A neutral Ge vacancy defect (v_Ge) (5-fold site) in Sr2MgIr4Ge3 (P-4m2) (30-atom host supercell, chemical potentials taken from the elemental phases) was studied in MACE-MPA-0 (machine-learned potential), where its formation enthalpy equals 3.47 eV.
A neutral Pd antisite on the As site (Pd_As) in Pd4Cu3As (I4/mmm) (32-atom host supercell, chemical potentials taken from the elemental phases) was studied in PET-OMat-S (machine-learned potential), where its formation enthalpy equals 0.38 eV.
A neutral In vacancy (site 2 of 4) in Au5Ag3In6Sn2 (Pmm2) (32-atom cell, from the pure elements) was studied in PBEsol, where its formation enthalpy equals 1.12 eV.
A neutral Ta-on-Fe antisite in Ta2Fe3Co (R-3m) (24-atom cell, from the pure elements) was studied in PBEsol, where its formation enthalpy equals 0.95 eV.
Within N12, a neutral Ga-on-In antisite (site 7 of 7) in In7GaSe6S2 (P3m1) (48-atom cell, from the pure elements) (remark: doubtful: it includes the strain energy of another functional's geometry) is found to have a formation enthalpy of -0.26 eV.
A neutral Ga vacancy defect (v_Ga) (site 1 of 6) in InGa6As7 (R3m) (42-atom host supercell, chemical potentials taken from the elemental phases) was studied in PET-OMat-S (machine-learned potential), where its formation enthalpy equals 2.93 eV.
A neutral W antisite on the vanadium site (W_V) in VW3 (Fm-3m) (supercell size: 32 atoms, chemical potential limit: W-rich) was studied in PET-MAD-S 1.6 (machine-learned potential), where its formation enthalpy equals -0.04 eV.
Within PET-MAD-S 1.6 (machine-learned potential), a neutral Hf vacancy defect (v_Hf) in HfAuAl (P31m) (27-atom host supercell, chemical potentials taken from the elemental phases) is found to have a formation enthalpy of 2.38 eV.
Within OFR2, a neutral Zn vacancy defect (v_Zn) (next to 3 S and 1 Se) in Cd2Zn3S2Se3 (Cm) (30-atom host supercell, chemical potentials taken from the elemental phases) (remark: doubtful: it includes the strain energy of another functional's geometry) is found to have a formation enthalpy of 3.71 eV.
Within PBEsol, a neutral Sb vacancy defect (v_Sb) in Ga2Al3P3Sb2 (Imm2) (30-atom host supercell, chemical potentials taken from the elemental phases) (remark: doubtful: it relaxed to a cell whose proportions differ from the given one's by over 8%) is found to have a formation enthalpy of 2.65 eV.
Within PET-OMAD-S (machine-learned potential), a neutral Y vacancy defect (v_Y) in YRhPt2 (P4/mmm) (32-atom host supercell, chemical potentials taken from the elemental phases) is found to have a formation enthalpy of 5.09 eV.
Within HSE06, a neutral Ta antisite on the Ti site (Ta_Ti) in Sr3TaTi2O9 (P-3m1) (45-atom host supercell, chemical potentials taken from the elemental phases) (remark: doubtful: it includes the strain energy of another functional's geometry) is found to have a formation enthalpy of 1.81 eV.
A neutral O interstitial (O_i) in Zr4TaNb3N8 (Amm2) (32-atom host supercell, chemical potentials taken from the elemental phases) was studied in PBEsol, where its formation enthalpy equals 0.03 eV.
A neutral Sb vacancy (site 3 of 3) in In2GaAl3Sb6 (P-4m2) (24-atom cell, from the pure elements) was studied in HSE06 (remark: doubtful: it includes the strain energy of another functional's geometry), where its formation enthalpy equals 3.30 eV.
Within r²SCAN+D3(BJ)-ATM, a neutral O vacancy defect (v_O) in Zr5Ge3O (P63/mcm) (36-atom host supercell, chemical potentials taken from the elemental phases) is found to have a formation enthalpy of 5.36 eV.
A neutral W antisite on the Ta site (W_Ta) (next to 8 Ta) in Ta7W5 (Cmmm) (supercell size: 24 atoms, chemical potential limit: W-rich) was studied in mBEEF (remark: doubtful: it includes the strain energy of another functional's geometry), where its formation enthalpy equals -0.20 eV.
A neutral Pt vacancy defect (v_Pt) in ZrTa2Pt2Se10 (P-3m1) (45-atom host supercell, chemical potentials taken from the elemental phases) was studied in PET-OMAD-S (machine-learned potential) (remark: doubtful: it includes the strain energy of another functional's geometry), where its formation enthalpy equals 3.21 eV.
Within LDA, a neutral H interstitial in MoNi8 (I4/mmm) (27-atom cell, Mo-rich) (remark: doubtful: it includes the strain energy of another functional's geometry) is found to have a formation enthalpy of -0.50 eV.
Within r2SCAN, a neutral P antisite on the Pd site (P_Pd) in BaPdCu5P2 (P4/mmm) (36-atom host supercell, chemical potentials taken from the elemental phases) is found to have a formation enthalpy of -0.19 eV.
A neutral Cu interstitial (Cu_i) in Ag7Cu2 (R-3) (supercell size: 36 atoms, chemical potential limit: Cu-rich) was studied in PBEsol, where its formation enthalpy equals 1.57 eV.
A neutral Ga vacancy in MnGaGe (I4/mmm) (30-atom cell, from the pure elements) was studied in PBEsol, where its formation enthalpy equals 1.26 eV.
Within LDA, a neutral Mo vacancy defect (v_Mo) (next to 3 Al, 10 Mo and 1 Ti) in TiMo6Al (C2/m) (24-atom host supercell, chemical potentials taken from the elemental phases) (remark: doubtful: it includes the strain energy of another functional's geometry) is found to have a formation enthalpy of 3.31 eV.
A neutral Sb vacancy defect (v_Sb) in InGa3As3Sb (R3m) (32-atom host supercell, chemical potentials taken from the elemental phases) was studied in r²SCAN+D3(BJ)-ATM, where its formation enthalpy equals 0.86 eV.
A neutral Zn interstitial (Zn_i) in Ba2Zn6Sn3 (P31m) (33-atom host supercell, chemical potentials taken from the elemental phases) was studied in PET-MAD-S 1.6 (machine-learned potential), where its formation enthalpy equals 0.27 eV.
A neutral Sr interstitial in SrCa8Pd6 (R-3) (30-atom cell, from the pure elements) was studied in r²SCAN-L (remark: doubtful: it includes the strain energy of another functional's geometry), where its formation enthalpy equals 0.64 eV.
Within r2SCAN, a neutral Sr vacancy in SrCa3Ag4 (Pmm2) (32-atom cell, from the pure elements) is found to have a formation enthalpy of 1.99 eV.
A neutral Sb vacancy defect (v_Sb) (site 4 of 4) in ordered Ga0.75Al0.25Sb (Pm) (32-atom host supercell, chemical potentials taken from the elemental phases) was studied in HSE06 (remark: doubtful: it includes the strain energy of another functional's geometry), where its formation enthalpy equals 3.78 eV.
A neutral Zr-on-Ti antisite in a sheet of ZrTi3Se8 (36-atom cell, from the pure elements) was studied in r²SCAN+rVV10 (remark: doubtful: it includes the strain energy of another functional's geometry), where its formation enthalpy equals -0.77 eV.
A neutral Al vacancy defect (v_Al) (12-fold site) in CoAl6Si2 (P31m) (27-atom host supercell, chemical potentials taken from the elemental phases) was studied in vdW-DF2 (remark: doubtful: it includes the strain energy of another functional's geometry), where its formation enthalpy equals 0.71 eV.
Within rVV10, a neutral Se vacancy defect (v_Se) (site 2 of 3) in PdNb2Se6 (C2/m) (27-atom host supercell, chemical potentials taken from the elemental phases) is found to have a formation enthalpy of 1.94 eV.
A neutral Te vacancy defect (v_Te) (site 1 of 2) in Y6SbTe3S2 (C2/m) (36-atom host supercell, chemical potentials taken from the elemental phases) was studied in PBEsol, where its formation enthalpy equals 3.52 eV.
A neutral vanadium antisite on the Nb site in Nb2VPd9 (P4/mmm) (24-atom host supercell, chemical potentials taken from the elemental phases) was studied in PBEsol (remark: doubtful), where its formation enthalpy equals 0.24 eV.